Simulation summary

Q: What does binary-encounter-Bethe (BEB) theory on Hartree-Fock orbitals with an ωB97M-V threshold give for gaseous SeMe(iPr) (name: isopropyl(methyl)selenium) (remark: this method missed its lab check)?
A: The maximum total EI cross section is 15.5 Å².

Task: estimate the optB88-vdW//rev-vdW-DF2 result for *CH3 decomposition to *CH2 + *H over Rh(211) already covered by 7.5 CH3/nm² (1.07 nm² cell) (remark: the same calculation in rev-vdW-DF2 missed its lab check on clean surfaces' barriers; an adsorbed state may be short-lived; the layer rearranges into a higher form than its reference, and a lower one may exist).
Answer: E_a,rev (from separately adsorbed products) 0.66 eV

Q: What does ωB97M-V//ωB97X-D3(BJ) (ωB97X-V for some structures) give for the gas-phase ligand exchange MoCl4 + Al(C2H5)3 → Mo(C2H5)Cl3 + Al(C2H5)2Cl (remark: not checked against measurements; a far lower saddle may exist)?
A: The enthalpy of the activated complex at 298 K relative to the separated-reactant asymptote (triplet route, elementary step 2 of 2) is -106.5 kJ/mol.

Task: estimate the B3LYP-D4/C-PCM with no outer waters result for [Zr(C6H5O7)(H2O)5]⁺(aq) (square antiprismatic, singlet, ligand bound by 1 alcohol O and 2 carboxyl O, protonated at carboxyl O; ligand, in any protonation state: citrate).
Answer: highest harmonic frequency 3824 cm^-1

Task: estimate the r2SCAN molecular dynamics result for the recoil ejection of InF from the surface of initially bare amorphous InGaZnO4, then modified (O replaced by 2 F: 0.9 per nm²) (kick along the outward normal to the group InF as a whole with ligands that it shared with its neighbours, which has 3 In-O and 1 F-Ga bonds to the surface and whose In lies 1.10 Å below the highest atom, 1.16 nm² cell at 0 K, one trajectory after a recoil of 13.1 eV) (remark: a learned potential made the glass).
Answer: potential energy change at 13.51 fs 1.33 eV, potential energy change at 24.61 fs 2.78 eV, potential energy change at 39.52 fs 4.97 eV, potential energy change at 55.83 fs 6.52 eV, potential energy change at 78.43 fs 7.62 eV and potential energy change at 102.43 fs 8.69 eV

Q: What does B3LYP-D4/C-PCM give for the third intermediate in the aqueous cleavage of the Si-O bond of Si(CF3)(OH)2-OSiH3 (a cluster model of a low-k film or a silane's monolayer) by water (3 further explicit waters, in pure water, associative path; at this point: adduct)?
A: The Si-O bond distance (bond to the leaving group) is 1.929 angstrom.

Task: estimate the HSE06-D3(BJ)//r2SCAN+rVV10 with a CCSD(T) cluster correction result for the etch step (*Ge)GeH2(OH) → *GeH + GeH(OH)(g) (GeH(OH) leaving) on (111) surface of germanium with every outermost atom terminated by a single hydrogen atom (1.25 nm² cell) (remark: r2SCAN+rVV10 missed its lab check on desorption).
Answer: energy of reaction to form the isolated products 1.62 eV

Task: estimate the r²SCAN result for a Ga atom (bonded to 4 O; 2.15 Å from the defect) at an O vacancy (charge +2; the missing O was bonded to 1 Ga and 2 Zn; nearest metals Ga at 2.2 Å, Zn at 2.4 Å, Zn at 2.6 Å, Ga at 3.2 Å and Ga at 3.5 Å) in a-InGaZnO (In:Ga:Zn = 1:4:1) (remark: such values missed their lab check; a learned potential made the glass; includes a lasting rearrangement of the glass).
Answer: ⁷¹Ga quadrupolar coupling constant C_Q 42.3 MHz and electric field gradient asymmetry parameter 0.68

Task: estimate the PBEsol on rescaled r2SCAN geometries result for a single F atom inserted into amorphous Ru50Ta50 (mean over cells, most stable site half filled in equilibrium with ideal F2 gas) (remark: not checked against measurements; a learned potential made the glass).
Answer: decimal logarithm of the gas-phase pressure in bar at 25 °C -54.7, decimal logarithm of the gas-phase pressure in bar at 100 °C -42.0 and decimal logarithm of the gas-phase pressure in bar at 400 °C -19.5

Q: What does r2SCAN with HSE06 band edges give for the point defect Pt_Al in cubic Ga3AlP4 (space group No. 215) (an ordered alloy, in the growth that favours it most, with chemical potentials relative to the elements of -1.29 eV for Pt and -0.95 eV for Al) (remark: the defect may not keep this charge in a larger cell; not checked against measurements)?
A: The formation energy at the VBM for charge state +3 is 2.41 eV.

Q: What does r²SCAN give for a Zn atom (neighbours O at 1.95, 1.95 and 2.08 Å; H at 1.61 Å; nearest metal Zn at 2.72 Å; 1.61 Å from the defect) at interstitial H (charge -1; as H on metal; nearest metals Zn at 1.6 Å, Zn at 1.6 Å, In at 2.9 Å, In at 2.9 Å and In at 3.2 Å) in amorphous In-Zn oxide (In:Zn = 1:1) (remark: not checked against measurements; a learned potential made the glass; usually not the lowest form at this charge; includes a lasting rearrangement of the glass; without the cell's charged background, about 0.2 eV higher per unit of positive charge; with the core hole its sign may differ)?
A: The initial-state chemical shift of the Zn 1s binding energy from its mean in the defect-free film is 0.44 eV and the ΔE_B(Zn 1s, initial state) with respect to the same site in the defect-free cell is 0.37 eV.

Q: What does B3LYP-D4/C-PCM with no outer waters give for aqueous [Cr(C2H6NO)(H2O)4]²⁺ (octahedral, quartet, ligand bound by 1 alcohol O and 1 amine N; ligand, in any protonation state: ethanolamine)?
A: The Cr–O bond length to the ligand's alcohol group is 1.862 angstrom, the r(Cr–N_amine) is 2.060 angstrom, the length of the shortest Cr–OH₂ bond is 2.027 angstrom and the longest Cr–OH2 bond length is 2.079 angstrom.

Q: What does ωB97M-V//ωB97X-D3(BJ) give for the gas-phase protolysis Sc(Me-amd)Cp2 + HCl → ScCp2Cl + HMe-amd (HMe-amd: N,N'-dimethylacetamidine, Me-amd: N,N'-dimethylacetamidinate) (remark: this method missed its lab check on activation energies)?
A: The ΔH_TS (298 K, singlet, step 1 of 2, vs. separated reactants) is -38.1 kJ/mol.

Task: estimate the LAK on r2SCAN geometries result for a Ga atom (neighbours O at 1.83, 1.84, 1.85 and 1.85 Å; nearest metal Zn at 2.90 Å; 2.33 Å from the defect) at an O vacancy (charge +2; the missing O was bonded to 1 In, 2 Ga and 1 Zn; nearest metals In at 2.0 Å, Ga at 2.3 Å, Zn at 2.4 Å, Ga at 2.4 Å and In at 2.7 Å) in a-InGaZnO (In:Ga:Zn = 1:3:2) (remark: such values missed their lab check; a learned potential made the glass; includes a lasting rearrangement of the glass; the sign means little, as η is near 1).
Answer: ⁷¹Ga quadrupolar coupling constant C_Q -7.4 MHz and electric field gradient asymmetry parameter 0.98

Q: What does transition-state theory on r2SCAN+rVV10 with PBEsol's prefactor give for one adsorbed Cl atom on an Pd(111) substrate (remark: this method missed its lab check on barriers; the slab's magnetism may be an artefact)?
A: The single-path hopping rate in the most favorable direction at 25 °C is 2.9e+09 s⁻¹, the single-path hopping rate in the most favorable direction at 100 °C is 1.2e+10 s⁻¹, the single-path hopping rate in the most favorable direction at 250 °C is 6.1e+10 s⁻¹ and the single-path hopping rate in the most favorable direction at 400 °C is 1.5e+11 s⁻¹.

Task: estimate the LAK ΔSCF on r2SCAN geometries result for an O atom (of a hydroxyl; neighbours Zn at 2.04 Å (which has 5 O), Zn at 2.08 Å (4 O), In at 2.26 Å (5 O); H at 0.989 Å; 0.99 Å from the defect) at interstitial H (charge -1; as a hydroxyl; nearest metals Zn at 2.4 Å, Zn at 2.5 Å, In at 2.7 Å, In at 2.9 Å and In at 3.0 Å) in a-InGaZnO (In:Ga:Zn = 2:1:2) (remark: a learned potential made the glass; it may ionize in a larger cell; metals trap two of the electrons, and in HSE06 such forms are almost never as stable as charge +1; includes a lasting rearrangement of the glass; without the cell's charged background, about 0.2 eV higher per unit of positive charge).
Answer: ΔE_B(O 1s) with respect to the pristine-film O average 0.71 eV

Q: What does DD-PBE0 on HSE06 geometries give for the point defect P_In in cubic InP (space group No. 216) (charge +1, spin 1/2, about C3v symmetry, nucleus: In with 4 P at 2.54 to 2.61 Å, 6.44 Å from the atom with the most spin, mean of 3 alike) (remark: its structure isn't quite that of the measured centre; the isotropic part lacks core polarization)?
A: The indium-115 isotropic HFC constant is 99.2 MHz and the axial component of the ¹¹⁵In hyperfine tensor, (A∥ − a_iso)/2 is 5.18 MHz.

Q: What does RPBE//rev-vdW-DF2 give for the reaction Mo((CH3)3CN)2(N(CH3)2)2* → Mo((CH3)3CN)2(N(CH3)2)* + N(CH3)2* on Si-terminated Mo3Si(110) (remark: the barrier may be far too high, as the path may not begin at the reactant's lowest pose; the reactant is unbound in this method, so this means little)?
A: The activation energy (E_a) relative to the adsorbed reactant state is 0.41 eV.

Q: What does r2SCAN+rVV10 give for an O atom (in CO; bonded to C; O-C 1.21 Å) of the adsorbed product of the step Co(C5H5)(CO)* → Co(C5H5)* + CO* (earlier: CoCp(CO)2 dissociates at its bond to CO) on clean (111) surface of aluminum (coverage 0.91 per nm²) (remark: the product may have lower forms)?
A: The height above the topmost non-hydrogen atom of the adsorbate-free surface is 2.6 angstrom.

Q: What does a collision-limit estimate on CCSD(T)//PBE0-D3(BJ) give for the gas-phase reaction Li(triaz) → Li + triaz (triaz: 1,3-diisopropyltriazenido) (remark: not checked against measurements; the program warned about an electronic state)?
A: The log10 of the upper-bound first-order rate constant (s⁻¹) in the high-pressure limit at 200 °C is -23.9, the log10 of the upper-bound first-order rate constant (s⁻¹) in the high-pressure limit at 300 °C is -16.7 and the log10 of the upper-bound first-order rate constant (s⁻¹) in the high-pressure limit at 400 °C is -11.7.

Task: estimate the HSE06 ΔSCF on r2SCAN geometries result for the Mg_B–C_N pair in hexagonal BN (at the measured lattice, charge 0, atom: C with 2 B at 1.47 Å and 1 Mg at 2.11 Å, part of the defect) (remark: such values missed their lab check).
Answer: C 1s core-level binding energy shift relative to substitutional C on the N site in charge state -1 4.12 eV

Task: estimate the RPBE result for one adsorbed Cr atom on an Pt(111) substrate (remark: the same calculation in r2SCAN+rVV10 missed its lab check on metal adatoms).
Answer: atomic adsorption energy with respect to the isolated atom (negative means binding) -3.107 eV

Q: What does r2SCAN on r2SCAN+rVV10 geometries give for the reaction Si-O + HCl → Si-Cl + H-O of one molecule with one Si-O bond in La2Si2O7 (amorphous) (at one 1.69 Å bond picked as typical, with the attacked Si bonded to 4 O, and the leaving O to 2 Si and 1 La at angles of 90° and 135° to the bond) (remark: barely checked against measurements; a learned potential made the glass; other bonds change too; probably about 0.2 eV too low, to judge by coupled cluster on molecules; the search is unsure in glasses with a metal; the highest of 3 saddles; includes the molecule's move from another atom, where it may react more easily; leaves out any barrier to the bond's final parting)?
A: The barrier to reaction from the molecule's energetically most favourable state beside the bond is 0.12 eV.

Q: What does r²SCAN give for the point defect Mo_Al in cubic InAl3P4 (space group No. 215) (an ordered alloy)?
A: The nearest-neighbour distance d_NN of Mo (neighbour: P), charge +2 is 2.36 angstrom, the off-center distance of the Mo dopant, charge state +2 is 0.01 angstrom, the nearest-neighbour distance d_NN of Mo (neighbour: P), charge +1 is 2.39 angstrom and the off-center distance of the Mo dopant, charge state +1 is 0.01 angstrom.

Q: What does LC-ωPBE-D3(BJ)/SMD//B3LYP-D4 give for the aqueous cleavage of the Si-O bond of Si(OSi(OH)3)(OH)2-OSi(OH)3 (a cluster model of SiO2) by water (helped by H3PO4) (3 further explicit waters, etchant at 1 mol/L, associative path) (remark: this method missed its lab check)?
A: The free energy of the pre-reaction complex with respect to the isolated reactants at 25 °C is 5.5 kJ/mol, the relative Gibbs energy of the intermediate adduct (25 °C, separated reactants taken as zero) is 51.8 kJ/mol, the free energy at 25 °C of the transition state TS2 for Si–O cleavage with 2-fold H transfer relative to the reactants at infinite separation is 73.1 kJ/mol and the Gibbs free energy of the product complex relative to the separated reactants at 25 °C is 18.0 kJ/mol.

Q: What does ωB97M-V//r2SCAN+rVV10 give for the reaction AlCH3(g) + H* → AlH(CH3)* (insertion in a surface bond) at a surface C atom at a step's edge on H-terminated 4H-SiC(0001) with bilayer steps (2.62 nm² cell) (remark: not checked against measurements)?
A: The adsorption energy prior to reaction, negative for binding is -0.28 eV and the energy of reaction, from isolated reactants to product is -1.27 eV.

Q: What does RPBE//rev-vdW-DF2 give for SiH4 on N(CH3)2/Mo(321) at a precoverage of 3.6 N(CH3)2/nm² (1.11 nm² cell) (remark: the same calculation in rev-vdW-DF2 missed its lab check on clean surfaces; an adsorbed state may be short-lived; only a state on top of the layer, and a chemisorbed one may have been missed; it may split as it lands)?
A: The adsorption energy ΔE_ads (exothermic negative) is 0.17 eV.

Task: estimate the HSE06 result for near-interface N_O in an a-HfO2/a-InGaZn4O7 stack (0.2 Å into the amorphous InGaZn4O7 from interface 2, at a site bonded to 2 Hf + 1 Zn) (remark: one site in one model; shallow levels aren't counted; includes a wider rearrangement of the stack; a more oxidized form may be more stable).
Answer: most stable defect charge state with the Fermi energy at the amorphous InGaZn4O7 valence-band edge 5 e and q at E_F = E_CBM of amorphous InGaZn4O7 1 e

Q: What does r2SCAN+rVV10 give for monoclinic (P21/c) HfO2 with Li on 6.25% of the cation sites and compensating vacancies on 4.69% of the O sites (stress-free, one quasi-random Hf30Li2O61 cell) (remark: not checked against measurements)?
A: The shortest cell edge in the pseudocubic setting is 5.108 angstrom, the intermediate axis length of the pseudocubic unit cell is 5.139 angstrom and the largest pseudocubic lattice parameter is 5.282 angstrom.

Q: What does r2SCAN on r2SCAN+rVV10 geometries give for one Kr atom in Ga2O3 (amorphous) (at one cell's lowest site, centred 1.38 Å from the nearest atom of the undisturbed glass, closest contact Kr to O 2.78 Å) (remark: not checked against measurements; a learned potential made the glass; bonds of the glass change)?
A: The incorporation energy relative to the isolated gas species (negative if bound) is 1.53 eV.

Q: What does LDA give for GaN with dual cation substitution by Sr (8.33%) and Ge (8.33%) in the layered-hexagonal (h-BN-type) phase, layers held planar (stress-free, one quasi-random Ga40Sr4Ge4N48 cell) (remark: not checked against measurements)?
A: The energy relative to the wurtzite phase is 437.6 meV per formula unit.

Q: What does ωB97M-V/C-PCM//B3LYP-D4 give for the hydrolysis of the Ge-Ge bond in Ge(GeH3)(OH)F-GeH3 (a cluster model of germanium) in aqueous solution (3 further explicit waters, in pure water, associative path) (remark: this method missed its lab check; ωB97M-V's barriers for Ge and SiGe are far above those from measured etch rates)?
A: The Gibbs free energy barrier at 25 °C (largest rise from the reactants or any preceding minimum) is 144.5 kJ/mol and the per-bond log10 TST rate (rate in s⁻¹) in water alone at T = 25 °C is -12.5.